r2SCAN run on monoclinic Sr2InRuO6 in P21/c finished: net spin moment = 0.00 μB per atom
r2SCAN run on monoclinic Pd2AlGe(010) surface in P21 finished: γ_surf = 0.99 J m-2
r2SCAN run on orthorhombic Fe2GaB2(010) surface in Cmcm finished: γ_surf = 0.88 J m-2
HSE06 run on cubic Ca6TiO8 in Fm-3m finished: ΔHf = -3.09 eV atom⁻¹
r2SCAN run on monoclinic TaWCN in Cm finished: compression modulus = 374 GPa
r2SCAN+rVV10 run on KCa4Co8GaGe7 in I4mm finished: modulus of rigidity = 32 GPa, Young's modulus = 75 GPa
r2SCAN run on tetragonal LaMg2Zn4(103) surface in I4/mmm finished: γ_surf = 0.91 J m-2
r2SCAN run on Gd2CrSiO8 in I-4 finished: mass per unit volume = 6.18 g/cc, E_coh = 6.22 eV atom⁻¹